DFT results

## CuRuAl2 [P4/mmm], 4 + 4 superlattice
DFT-HSE06 results
N(E) within ~0.4 eV of E_F: 0.294 states/eV per atom

## CuFeNb₄ [P4/nbm, #125], periodic 1/1 multilayer
DFT (LDA) results
N(E) within ~0.4 eV of E_F: 1.072 states/eV per atom

## Cr₂W [Fd3̄m, #227]
DFT (LDA) results
N(E) within ~0.4 eV of E_F: 1.334 states/eV per atom

## CoIrWMo [P4/mmm, #123], periodic 1/1 multilayer
DFT-PBEsol results
N(E) within ~0.4 eV of E_F: 0.660 states/eV per atom